Simulation summary

Substitutional Ti on the Ga site in GaP (spin-1/2 defect with net charge 0 and symmetry close to D$_2$) was studied in DD-PBE0 on HSE06 geometries, where its total spin-up minus spin-down population of the Ga atoms equals 0.08 electrons, its total spin-up minus spin-down population of the P atoms equals 0.03 electrons and its total spin-up minus spin-down population of the Ti atoms equals 0.89 electrons.